First-principles data

The reaction F* + H* → HF(g) (recombinative desorption) at the two atoms of one dimer (Si-F and Si-H) on otherwise Cl-covered Si(001)-2×1 (2.36 nm² cell) was studied in HSE06-D3(BJ)//r²SCAN+rVV10 with a CCSD(T) cluster correction (remark: r2SCAN+rVV10 missed its lab check on barriers; the saddle may be that of another motion), where its activation energy E_a equals 2.88 eV, its reverse barrier from the adsorbed products equals 0.12 eV and its overall E_a (max. rise from any state to a later state, incl. desorption) equals 3.12 eV.
The etch step (*O)3SiF + CF4(g) → (*O)2SiF2 + *OCF3 (CF4 breaking the Si-O back bond) on amorphous SiO2 slab terminated with OH at an areal density of 4.1 nm⁻² (Si site, starting coordination 1 F (1.58 Å) + 3 O (1.60, 1.61, 1.63 Å), rupture of the 1.63 Å bond, lateral cell area 1.45 nm²) was studied in HSE06-D3(BJ)//r²SCAN+rVV10 with a ωB97M-V cluster correction (remark: r2SCAN+rVV10 missed its lab check on barriers; one patch of a glass that a learned potential made; one site of one small amorphous model; the reference surface relaxed to a lower form; the surface is metastable, as it has a lower form), where its E_act (adsorbed reactants → TS) equals 3.19 eV, its transition-state energy minus the sum of the isolated reactant energies equals 2.92 eV, its E_a,rev equals 4.30 eV and its ΔE‡_overall (maximum of E_j − E_i with state j after state i) equals 3.19 eV.
The etch step (*Ge)3GeF + HCl(g) → (*Ge)2GeClF + *GeH (HCl breaking the Ge-Ge back bond) on Ge(111) whose top-layer Ge atoms each carry one F (1.25 nm² slab cell) was studied in r²SCAN+rVV10 (remark: this method missed its lab check on barriers), where its E(TS) − E(adsorbed state) equals 1.50 eV, its relative energy of the transition state, with the separated reactants as zero equals 1.33 eV, its reverse reaction barrier equals 1.13 eV and its maximum energy climb along the reaction path, from any state to a later one equals 1.50 eV.